Relaxed structures from a DFT study of CCHCHCC adsorbed on Al/Ru-terminated RuAl(110)

They can include metastable forms and reference structures, such as a clean host or a free molecule. Learned potentials proposed many of the starting structures, and made any amorphous part.

A slab (Al32C5H2Ru32), relaxed in rev-vdW-DF2 with the first 32 atoms held:
71
Lattice="10.3674 0 0 -3.4558 9.7744 0 0 0 22.5" pbc="T T F"
Ru 0.864 1.222 6
Al 3.456 1.222 6
Ru 6.048 1.222 6
Al 8.639 1.222 6
Al 0 3.665 6
Ru 2.592 3.665 6
Al 5.184 3.665 6
Ru 7.776 3.665 6
Ru -0.864 6.109 6
Al 1.728 6.109 6
Ru 4.32 6.109 6
Al 6.912 6.109 6
Al -1.728 8.553 6
Ru 0.864 8.553 6
Al 3.456 8.553 6
Ru 6.048 8.553 6
Al 0 0 8.116
Ru 2.592 0 8.116
Al 5.184 0 8.116
Ru 7.776 0 8.116
Ru -0.864 2.444 8.116
Al 1.728 2.444 8.116
Ru 4.32 2.444 8.116
Al 6.912 2.444 8.116
Al -1.728 4.887 8.116
Ru 0.864 4.887 8.116
Al 3.456 4.887 8.116
Ru 6.048 4.887 8.116
Ru -2.592 7.331 8.116
Al 0 7.331 8.116
Ru 2.592 7.331 8.116
Al 5.184 7.331 8.116
Al 3.417 8.533 10.131
Ru 0.856 1.225 10.237
Al 3.461 1.238 10.223
Ru 6.053 1.22 10.224
Al 8.623 1.235 10.213
Al 0.008 3.681 10.217
Ru 2.601 3.689 10.19
Al 5.195 3.679 10.216
Ru -0.865 6.111 10.227
Al 1.737 6.127 10.224
Ru 4.332 6.114 10.206
Al 6.93 6.098 10.215
Al -1.725 8.543 10.245
Ru 6.01 8.53 10.192
Ru 0.84 8.573 10.217
Ru 7.8 3.646 10.25
Al 6.721 9.747 12.14
Al 5.065 0.075 12.332
Al 1.767 2.466 12.284
Ru 4.306 2.529 12.307
Al 6.856 2.475 12.327
Ru 0.9 4.886 12.302
Ru 6.093 4.914 12.313
Al 0.084 7.311 12.307
Ru 2.665 7.454 12.296
Ru 2.557 0.027 12.416
Al -1.698 4.911 12.367
Al 3.472 4.969 12.351
Al 5.244 7.297 12.371
Ru -2.552 7.394 12.445
Ru 4.188 9.71 12.402
Ru -0.851 2.45 12.514
C 8.508 1.033 13.648
C -2.425 8.97 13.638
C 1.065 0.516 13.896
C 0.36 1.673 14.428
C 9.299 1.739 14.589
H 0.955 2.395 14.999
H 8.859 2.363 15.373

A slab (Al32C5H2Ru32), relaxed in rev-vdW-DF2 with the first 32 atoms held:
71
Lattice="10.3674 0 0 -3.4558 9.7744 0 0 0 22.5" pbc="T T F"
Ru 0.864 1.222 6
Al 3.456 1.222 6
Ru 6.048 1.222 6
Al 8.639 1.222 6
Al 0 3.665 6
Ru 2.592 3.665 6
Al 5.184 3.665 6
Ru 7.776 3.665 6
Ru -0.864 6.109 6
Al 1.728 6.109 6
Ru 4.32 6.109 6
Al 6.912 6.109 6
Al -1.728 8.553 6
Ru 0.864 8.553 6
Al 3.456 8.553 6
Ru 6.048 8.553 6
Al 0 0 8.116
Ru 2.592 0 8.116
Al 5.184 0 8.116
Ru 7.776 0 8.116
Ru -0.864 2.444 8.116
Al 1.728 2.444 8.116
Ru 4.32 2.444 8.116
Al 6.912 2.444 8.116
Al -1.728 4.887 8.116
Ru 0.864 4.887 8.116
Al 3.456 4.887 8.116
Ru 6.048 4.887 8.116
Ru -2.592 7.331 8.116
Al 0 7.331 8.116
Ru 2.592 7.331 8.116
Al 5.184 7.331 8.116
Ru 0.871 1.222 10.245
Al 3.479 1.229 10.193
Ru 6.053 1.215 10.207
Al 8.628 1.215 10.205
Al 0.008 3.674 10.249
Ru 2.614 3.69 10.177
Al 5.214 3.676 10.222
Ru 7.806 3.651 10.22
Ru -0.874 6.115 10.242
Al 1.722 6.12 10.18
Ru 4.313 6.108 10.203
Al 6.894 6.082 10.155
Al 3.429 8.537 10.228
Ru 6.042 8.533 10.217
Al -1.743 8.553 10.238
Ru 0.822 8.567 10.24
Al 1.941 2.463 12.174
Ru 7.695 0.035 12.297
Al 10.228 0.019 12.27
Ru 4.44 2.396 12.285
Al 3.533 4.837 12.339
Al -1.717 4.903 12.324
Ru 6.103 4.978 12.304
Ru 2.517 7.228 12.305
Al -0.031 7.298 12.34
Al 5.069 7.368 12.343
Ru -0.83 2.411 12.427
Al 6.968 2.524 12.361
Ru 0.898 4.857 12.444
Ru 7.684 7.336 12.415
Al 1.721 9.683 12.387
Ru 2.597 0.01 12.478
C 0.601 3.34 13.628
C -2.189 8.713 13.614
C 0.652 2.014 13.934
C 1.673 1.211 14.552
C -1.628 9.568 14.597
H 2.35 1.771 15.212
H -0.991 9.153 15.385

A slab (Al32C5H2Ru32), relaxed in rev-vdW-DF2 with the first 32 atoms held:
71
Lattice="10.3674 0 0 -3.4558 9.7744 0 0 0 22.5" pbc="T T F"
Ru 0.864 1.222 6
Al 3.456 1.222 6
Ru 6.048 1.222 6
Al 8.639 1.222 6
Al 0 3.665 6
Ru 2.592 3.665 6
Al 5.184 3.665 6
Ru 7.776 3.665 6
Ru -0.864 6.109 6
Al 1.728 6.109 6
Ru 4.32 6.109 6
Al 6.912 6.109 6
Al -1.728 8.553 6
Ru 0.864 8.553 6
Al 3.456 8.553 6
Ru 6.048 8.553 6
Al 0 0 8.116
Ru 2.592 0 8.116
Al 5.184 0 8.116
Ru 7.776 0 8.116
Ru -0.864 2.444 8.116
Al 1.728 2.444 8.116
Ru 4.32 2.444 8.116
Al 6.912 2.444 8.116
Al -1.728 4.887 8.116
Ru 0.864 4.887 8.116
Al 3.456 4.887 8.116
Ru 6.048 4.887 8.116
Ru -2.592 7.331 8.116
Al 0 7.331 8.116
Ru 2.592 7.331 8.116
Al 5.184 7.331 8.116
Ru 0.857 1.221 10.203
Al 3.438 1.196 10.156
Ru 6.037 1.228 10.242
Al 8.634 1.233 10.179
Ru 2.586 3.646 10.216
Al -0.027 3.65 10.228
Al 5.168 3.665 10.239
Ru 7.733 3.68 10.24
Ru -0.859 6.102 10.207
Al 1.717 6.103 10.204
Ru 4.327 6.109 10.246
Al 6.935 6.116 10.193
Ru 0.894 8.54 10.22
Al -1.698 8.564 10.222
Al 3.464 8.561 10.248
Ru 6.07 8.577 10.177
Al 5.396 7.351 12.178
Al 5.194 0.017 12.325
Ru 2.647 0.091 12.304
Ru 9.428 2.341 12.304
Al 6.88 2.411 12.34
Al 1.613 2.481 12.343
Ru 0.782 4.923 12.296
Al 3.315 4.908 12.27
Ru -2.473 7.284 12.285
Al -3.379 9.724 12.339
Ru 4.229 2.451 12.416
Al 8.632 4.796 12.387
Ru 2.624 7.299 12.427
Al 0.056 7.412 12.361
Ru 4.354 9.747 12.443
Ru 6.053 4.897 12.476
C 4.719 3.833 13.613
C 4.052 8.233 13.628
C 4.1 6.908 13.937
C 5.276 4.688 14.598
C 5.116 6.105 14.562
H 5.787 6.664 15.227
H 5.911 4.273 15.388

A slab (Al32C5H2Ru32), relaxed in rev-vdW-DF2 with the first 32 atoms held:
71
Lattice="10.3674 0 0 -3.4558 9.7744 0 0 0 22.5" pbc="T T F"
Ru 0.864 1.222 6
Al 3.456 1.222 6
Ru 6.048 1.222 6
Al 8.639 1.222 6
Al 0 3.665 6
Ru 2.592 3.665 6
Al 5.184 3.665 6
Ru 7.776 3.665 6
Ru -0.864 6.109 6
Al 1.728 6.109 6
Ru 4.32 6.109 6
Al 6.912 6.109 6
Al -1.728 8.553 6
Ru 0.864 8.553 6
Al 3.456 8.553 6
Ru 6.048 8.553 6
Al 0 0 8.116
Ru 2.592 0 8.116
Al 5.184 0 8.116
Ru 7.776 0 8.116
Ru -0.864 2.444 8.116
Al 1.728 2.444 8.116
Ru 4.32 2.444 8.116
Al 6.912 2.444 8.116
Al -1.728 4.887 8.116
Ru 0.864 4.887 8.116
Al 3.456 4.887 8.116
Ru 6.048 4.887 8.116
Ru -2.592 7.331 8.116
Al 0 7.331 8.116
Ru 2.592 7.331 8.116
Al 5.184 7.331 8.116
Ru 0.855 1.241 10.221
Al 3.458 1.22 10.237
Ru 6.04 1.227 10.195
Al 8.628 1.198 10.187
Al 0.003 3.664 10.229
Ru 2.571 3.667 10.221
Al 5.164 3.667 10.182
Ru 7.765 3.651 10.216
Ru -0.854 6.124 10.216
Al 1.747 6.127 10.187
Ru 4.34 6.122 10.249
Al 6.904 6.114 10.224
Ru 6.041 8.53 10.249
Al -1.737 8.571 10.183
Ru 0.856 8.558 10.196
Al 3.445 8.56 10.217
Al 8.626 4.895 12.159
Al 5.142 0.03 12.348
Ru 7.758 0.037 12.298
Al 10.331 0.008 12.34
Al 1.802 2.392 12.334
Al 6.926 2.412 12.347
Ru 4.354 2.517 12.303
Al 3.435 4.92 12.34
Al 0.034 7.329 12.348
Ru 2.55 7.335 12.298
Ru -0.921 9.718 12.304
Ru -0.839 2.465 12.413
Ru 6.071 4.839 12.386
Ru 0.851 4.859 12.414
Ru -2.539 7.324 12.387
Al 5.094 7.393 12.472
C -0.422 3.965 13.611
C 6.394 6.474 13.644
C 7.518 5.677 13.824
C -0.998 4.364 14.868
C 8.245 5.158 14.962
H -0.514 4.013 15.785
H 7.862 5.421 15.954
